DFT results

| Formula | Space group | System | Method | Result |
|---|---|---|---|---|
| Hf3ZrSe8 | R-3m | - | hybrid DFT (HSE06) | calculated energy band gap of an isolated layer 1.25 eV |
| PbGaO(BO3) | Pnma | (100) surface, ending in O (out of 3 O) over B, 2 O (out of 3 O) and O, from the bulk band edges | hybrid DFT (HSE06) | ionization potential 7.75 eV |
| CaFeF₅ (1 0 4̄) | P2₁/c | top layer half a layer of F, then half a layer of CaFeF, half a layer of F and 2 F, from the bulk band edges | r²SCAN+U | electron affinity (EA) 4.36 eV |
| Mn₂CoIn (0 1 1) | Imm2 | top layer Mn, then Mn and Co and, on the other side, top layer In, then Co | DFT (r2SCAN) | surface energy γ̄ (mean of top and bottom surfaces) 1.43 J/m²; tensile surface stress averaged over both faces and all in-plane directions 2.0 N/m |
| MnTa₂Se₄ (2 0 1̄) | C2/m | top layer Se, then Se and Ta | DFT (r2SCAN) | azimuthally averaged tensile surface stress 1.3 N/m |
| Hg3O2(SO4) | P3121 | - | hybrid DFT (HSE06) | calculated energy band gap of an isolated layer 2.43 eV |
| roterbärite (BiCuPdSe₃) | - | vacancy on the Cu sublattice | r²SCAN with HSE06 band edges | transition level ε(0/-) measured from the VBM 0.01 eV; transition level ε(0/-) measured down from the CBM 0.99 eV |
| octalithium plumbate | R3̄ | Li antisite on the Pb site | hybrid DFT (HSE06) | transition level ε(2-/3-) measured from the VBM 1.93 eV; transition level ε(2-/3-) measured down from the CBM 2.16 eV |
| Fe₀.₇₅Ni₀.₂₅Si | P2₁3 | configurationally random alloy | DFT (r2SCAN) | ΔH_f -0.33 eV/atom |
| TiCr₃Al₂C₂ (101̄1) | P3m1 | top layer Al, then Cr and C and, on the other side, top layer Ti, then C | DFT (r2SCAN) | surface energy γ̄ (mean of top and bottom surfaces) 2.08 J/m²; tensile surface stress averaged over both faces and all in-plane directions 1.3 N/m |
| Ba₂LaBiO₆ | C2/m | vacancy on the Bi sublattice | r²SCAN with HSE06 band edges | transition level ε(3+/2+) measured from the VBM 0.87 eV; transition level ε(3+/2+) measured down from the CBM 2.63 eV; transition level ε(-/3-) measured from the VBM 2.35 eV; transition level ε(-/3-) measured down from the CBM 1.15 eV; transition level ε(3-/5-) measured from the VBM 2.51 eV; transition level ε(3-/5-) measured down from the CBM 0.99 eV |
| Ag₂MnCr₂Se₆ (1 3 1̄) | C2/m | top layer AgSe₃, then MnCr₂ | DFT (r2SCAN) | surface energy per unit area 0.28 J/m² |